Simulation summary

According to mBJ, Ge7Si5 (Cm) (+1.5% shear strain between [001] and [010]) has a theoretical Eg (direct) of 0.779 eV.